Simulation summary

Formula, Case, Functional, Remark, Result
"amorphous SiO2 (OH/Si = 1/6, modeled as Si36O75H6)", one H2 molecule, transition-state theory on r²SCAN on r²SCAN+rVV10 geometries, not checked against measurements; the glass is a bond-switching model; uncertain by an order of magnitude or more; a real film may be far more permeable, "log10 of the permeability in mol/(m s Pa) (dilute gas, 25 °C, median over 5 cells) -21.5; log10 of the permeability in mol/(m s Pa) (dilute gas, 200 °C, median over 5 cells) -18.5; log10 of the permeability in mol/(m s Pa) (dilute gas, 400 °C, median over 5 cells) -16.9"
amorphous SiO2 structure of typical density obtained via bond-switching moves, one Ar atom, transition-state theory on r²SCAN+rVV10, "this method missed its lab check on average over such films; the glass is a bond-switching model; uncertain by an order of magnitude or more; this model of silica is too open, and so too permeable", "log10 of the permeability in mol/(m s Pa) (dilute gas, 25 °C, median over 5 cells) -30.3; log10 of the permeability in mol/(m s Pa) (dilute gas, 200 °C, median over 5 cells) -24.4; log10 of the permeability in mol/(m s Pa) (dilute gas, 400 °C, median over 5 cells) -21.3; log10 of the permeability in mol/(m s Pa) (dilute gas, 900 °C, median over 5 cells) -18.3"
amorphous carbon-doped silicon oxide (SiCOH) with a methyl/Si molar ratio of unity (represented by Si22C22O33H66), one CH4 molecule, transition-state theory on rev-vdW-DF2 on r²SCAN+rVV10 geometries, "not checked against measurements; the glass is a bond-switching model; uncertain by an order of magnitude or more; a real film may be far more permeable; in some cells what the saddle joins is unconfirmed, or the top is approximate, as no saddle converged, or the gas only turns or shifts at the saddle, or a lower path may be missing, or one of the path's saddles is unconfirmed, so the barrier may be too low", "log10 of the permeability in mol/(m s Pa) (dilute gas, 25 °C, median over 5 cells) -21.4; log10 of the permeability in mol/(m s Pa) (dilute gas, 200 °C, median over 5 cells) -18.7; log10 of the permeability in mol/(m s Pa) (dilute gas, 400 °C, median over 5 cells) -17.3"
"amorphous SiOCN (hydrogen content 11 at.%, cell composition Si40O40N18C10H14)", one NH3 molecule, transition-state theory on r²SCAN+rVV10, not checked against measurements; the glass is a bond-switching model; uncertain by an order of magnitude or more; a real film may be far more permeable, "log10 of the permeability in mol/(m s Pa) (dilute gas, 200 °C, median over 5 cells) -20.8; log10 of the permeability in mol/(m s Pa) (dilute gas, 400 °C, median over 5 cells) -19.2"
TiSi2O6 (amorphous), "one H2 molecule, at one cell's bottleneck, in a ring of 3 Ti, 3 Si and 6 O atoms, centred 2.16 Å from the nearest atom of the undisturbed glass, closest contact H to O 2.19 Å", transition-state theory on r²SCAN+rVV10, not checked against measurements; a learned potential made the glass; uncertain by an order of magnitude or more; a real film may be far more permeable, "log10 of the permeability in mol/(m s Pa) (that cell's, dilute gas, 25 °C) -21.6; log10 of the permeability in mol/(m s Pa) (that cell's, dilute gas, 200 °C) -18.5; log10 of the permeability in mol/(m s Pa) (that cell's, dilute gas, 400 °C) -16.8; log10 of the permeability in mol/(m s Pa) (that cell's, dilute gas, 900 °C) -15.0"
organosilicate glass (SiCOH) with CH2 as a quarter of its bridges (modelled as Si32C16O48H32), one triplet O2 molecule, transition-state theory on PBE0-D3(BJ) on r²SCAN+rVV10 geometries, not checked against measurements; the glass is a bond-switching model; the search can miss sites where the gas takes an electron or reacts; uncertain by an order of magnitude or more; a real film may be far more permeable, "log10 of the permeability in mol/(m s Pa) (dilute gas, 25 °C, median over 5 cells) -24.0; log10 of the permeability in mol/(m s Pa) (dilute gas, 200 °C, median over 5 cells) -20.5; log10 of the permeability in mol/(m s Pa) (dilute gas, 400 °C, median over 5 cells) -18.7"
Si42C10O64 model of amorphous silicon oxycarbide containing 9 at.% carbon and no hydrogen, "one H2O molecule, at one cell's bottleneck, in a ring of 7 Si and 7 O atoms, centred 2.28 Å from the nearest atom of the undisturbed glass, closest contact H to O 1.88 Å", transition-state theory on r²SCAN+rVV10, "not checked against measurements; the glass is a bond-switching model; for the intact gas, which may also react with the glass; uncertain by an order of magnitude or more; a real film may be far more permeable", "log10 of the permeability in mol/(m s Pa) (that cell's, dilute gas, 200 °C) -17.4; log10 of the permeability in mol/(m s Pa) (that cell's, dilute gas, 400 °C) -16.8; log10 of the permeability in mol/(m s Pa) (that cell's, dilute gas, 900 °C) -16.0"
Si4O5N2 (amorphous), one CO2 molecule, transition-state theory on r²SCAN on r²SCAN+rVV10 geometries, "not checked against measurements; a learned potential made the glass; for the intact gas, which may also react with the glass; uncertain by an order of magnitude or more; a real film may be far more permeable", "log10 of the permeability in mol/(m s Pa) (dilute gas, 25 °C, median over 5 cells) -47.2; log10 of the permeability in mol/(m s Pa) (dilute gas, 200 °C, median over 5 cells) -35.6; log10 of the permeability in mol/(m s Pa) (dilute gas, 400 °C, median over 5 cells) -29.6; log10 of the permeability in mol/(m s Pa) (dilute gas, 900 °C, median over 5 cells) -23.5"
C96H54 model of a-C:H at 36 at% H, one H2O molecule, transition-state theory on PBE0-D3(BJ) on r²SCAN+rVV10 geometries, "not checked against measurements; the glass is a bond-switching model; for the intact gas, which may also react with the glass; uncertain by an order of magnitude or more; a real film may be far more permeable", "log10 of the permeability in mol/(m s Pa) (dilute gas, 200 °C, median over 5 cells) -26.4; log10 of the permeability in mol/(m s Pa) (dilute gas, 400 °C, median over 5 cells) -23.0"
porous OSG (SiCOH) with CH3/Si = 2/3 (Si27C18O45H54 cell), one Cl2 molecule, transition-state theory on r²SCAN+rVV10, "not checked against measurements; the glass is a bond-switching model; for the intact gas, which may also react with the glass; uncertain by an order of magnitude or more; a real film may be far more permeable; in some cells what the saddle joins is unconfirmed, or one of the path's saddles is unconfirmed, so the barrier may be too low, or the top is approximate, as no saddle converged, or a lower path may be missing, or the barrier is only a lower bound for its path", "log10 of the permeability in mol/(m s Pa) (dilute gas, 200 °C, median over 5 cells) -12.1; log10 of the permeability in mol/(m s Pa) (dilute gas, 400 °C, median over 5 cells) -12.8"
amorphous SiBCN with 8% H (modelled as Si28B24N54C8H10), one N2 molecule, transition-state theory on rev-vdW-DF2 on r²SCAN+rVV10 geometries, "not checked against measurements; the glass is a bond-switching model; for the intact gas, which may also react with the glass; uncertain by an order of magnitude or more; a real film may be far more permeable; in some cells what the saddle joins is unconfirmed, or the top is approximate, as no saddle converged, or counted from a lower form of the glass", "log10 of the permeability in mol/(m s Pa) (dilute gas, 25 °C, median over 5 cells) -39.9; log10 of the permeability in mol/(m s Pa) (dilute gas, 200 °C, median over 5 cells) -30.8; log10 of the permeability in mol/(m s Pa) (dilute gas, 400 °C, median over 5 cells) -26.2"
non-crystalline SiC hydrogenated to 42 at.% H (cell formula Si40C44H60), one H2 molecule, transition-state theory on r²SCAN+rVV10, not checked against measurements; the glass is a bond-switching model; uncertain by an order of magnitude or more; a real film may be far more permeable, "log10 of the permeability in mol/(m s Pa) (dilute gas, 25 °C, median over 5 cells) -27.6; log10 of the permeability in mol/(m s Pa) (dilute gas, 200 °C, median over 5 cells) -22.2; log10 of the permeability in mol/(m s Pa) (dilute gas, 400 °C, median over 5 cells) -19.5"
fluorosilicate glass (SiOF) with 7% F (modelled as Si36F8O68), one HCl molecule, transition-state theory on r²SCAN on r²SCAN+rVV10 geometries, not checked against measurements; the glass is a bond-switching model; may hold only below about 10^5 Pa; uncertain by an order of magnitude or more; a real film may be far more permeable, "log10 of the permeability in mol/(m s Pa) (dilute gas, 25 °C, median over 5 cells) -30.8"
Al2O3 (amorphous), "one Kr atom, at one cell's bottleneck, in a ring of 5 Al and 5 O atoms, centred 1.26 Å from the nearest atom of the undisturbed glass, closest contact Kr to O 2.41 Å", transition-state theory on r²SCAN+rVV10, not checked against measurements; a learned potential made the glass; bonds of the glass change; uncertain by an order of magnitude or more; a real film may be far more permeable, "log10 of the permeability in mol/(m s Pa) (that cell's, dilute gas, 25 °C) -119.0; log10 of the permeability in mol/(m s Pa) (that cell's, dilute gas, 200 °C) -80.5; log10 of the permeability in mol/(m s Pa) (that cell's, dilute gas, 400 °C) -60.9"
organosilicate glass (SiCOH) with one methyl group to three Si (modelled as Si30C10O55H30), "one HCl molecule, at one cell's bottleneck, centred 1.48 Å from the nearest atom of the undisturbed glass, closest contact H to H 1.78 Å", transition-state theory on r²SCAN+rVV10, "not checked against measurements; the glass is a bond-switching model; the top is approximate, as no saddle converged; uncertain by an order of magnitude or more; a real film may be far more permeable", "log10 of the permeability in mol/(m s Pa) (that cell's, dilute gas, 200 °C) -14.6; log10 of the permeability in mol/(m s Pa) (that cell's, dilute gas, 400 °C) -14.4"
PSG with a cation fraction P/(P + Si) of 1/9 (model Si32P4O74), one CH4 molecule, transition-state theory on PBE0-D3(BJ) on r²SCAN+rVV10 geometries, "not checked against measurements; the glass is a bond-switching model; uncertain by an order of magnitude or more; a real film may be far more permeable; in some cells the gas only turns or shifts at the saddle, or counted from a lower form of the glass, or one of the path's saddles is unconfirmed, so the barrier may be too low", "log10 of the permeability in mol/(m s Pa) (dilute gas, 25 °C, median over 5 cells) -38.8; log10 of the permeability in mol/(m s Pa) (dilute gas, 200 °C, median over 5 cells) -30.0; log10 of the permeability in mol/(m s Pa) (dilute gas, 400 °C, median over 5 cells) -25.5; log10 of the permeability in mol/(m s Pa) (dilute gas, 900 °C, median over 5 cells) -20.8"